Calculated properties

[DD-PBE0 on HSE06 geometries] beta-silicon nitride, titanium–carbon defect pair (Ti(Si)–C(Si)), charge +1, spin 1/2, about C1 symmetry, nucleus: Si with 4 N at 1.72 to 1.73 Å, 1.72 Å from the atom with the most spin, the lower in isotropic coupling's size of 2 such (remark: the isotropic part lacks core polarization): A_iso(²⁹Si) = 30.4 MHz, anisotropic part b of the silicon-29 hyperfine interaction (where A∥ = a + 2b) = 0.69 MHz
[PBEsol on HSE06 geometries] 4H-silicon carbide, magnesium–gallium defect pair (Mg(Si)–Ga(Si)), 4H polytype, charge -1, spin 1, on the hexagonal site of Si and the quasi-cubic site of Si, about C1 symmetry, nucleus: Si with 4 C at 1.85 to 1.89 Å, 5.02 Å from the atom with the most spin (remark: the ground state is unsure; the isotropic part lacks core polarization): A_iso(²⁹Si) = 8.00 MHz, anisotropic part b of the silicon-29 hyperfine interaction (where A∥ = a + 2b) = 0.04 MHz